Computed values

r²SCAN+rVV10 run on a 6-layer stack of WS2 in AbA BcB CaC BcB CaC AbA stacking, sites lettered from the bottom, anions in capitals (remark: not checked against measurements) finished: fraction of the CBM probability density in layer 5 from the bottom = 11 %, fraction of the CBM probability density in layer 6 from the bottom = 2 %
rev-vdW-DF2 with spin-orbit coupling run on 6-layer MoS2 film with stacking AbA BcB CaC BcB AbA BcB, lettered from the bottom, anion positions in capital letters, lowest atomic plane first (remark: not checked against measurements) finished: fraction of the CBM probability density in layer 5 from the bottom = 34 %, fraction of the CBM probability density in layer 6 from the bottom = 11 %